First-principles data

An In atom (neighbours O at 2.11, 2.15, 2.18, 2.34 and 2.39 Å; H at 1.91 Å; nearest metal Ga at 2.99 Å; 1.91 Å from the defect) at an O vacancy holding one H (charge 0; as H on metal; the missing O was bonded to 2 In and 2 Zn; nearest metals Zn at 1.9 Å, In at 2.0 Å, In at 2.5 Å, Zn at 2.8 Å and In at 3.5 Å) in amorphous InGaZnO4 (cooled at 270 K/ps) was studied in LAK on r2SCAN geometries (remark: a learned potential made the glass; this form is never the stable one in HSE06), where its s-orbital spin population in the atom's PAW sphere equals -0.001 electrons, its p spin population ρp inside the atom's PAW sphere equals 0.000 electrons and its local d spin magnetization in the PAW sphere equals 0.000 electrons. Within r2SCAN+rVV10, the band of the O-H stretch of OH bonded to Hf (the highest in wavenumber of 3 such; one mode per cell) at the reacting site before the step Hf-O-H* + SiCl4 → Hf-O-SiCl3* + HCl (earlier: HfCl4 binds at O-H and loses Cl as HCl, then H2O replaces the grafted group's Cl with OH, releasing HCl (three times)) on Q³ α-cristobalite SiO2(101) surface (4.9 SiOH nm⁻²) (1.6 nm² cell) (remark: not checked against measurements) is found to have a surface-normal component of the infrared intensity per cell of 100 km/mol.